Simulation summary

When NiCrBaAs2 (I-4m2) is calculated with r²SCAN (remark: doubtful), the lowest zone-centre optic mode frequency (negative when imaginary) is 83.34 cm^-1. When CrPbF6 (R-3) is calculated with LDA+U, the DOS near EF (about ±0.2 eV) is 0.713 states/eV per atom, the spin polarization near EF is 100 % and the largest local magnetic moment (spin contribution) is 2.192 μ_B.